Calculated properties

According to DFT (r2SCAN), As incorporated on the In sublattice (AsIn) in zinc-blende InP in F-43m, No. 216 (charge state +1, 1 unpaired electron) has an As off-site displacement Δr of 0.00 angstrom.
At the DFT (r2SCAN) level, As on O's site in rutile SnO2 in P42/mnm (charge +5, As relaxed off the site, like an interstitial beside a vacancy) (remark: its structure depends on the supercell's size) shows an As off-site displacement Δr of 1.51 angstrom.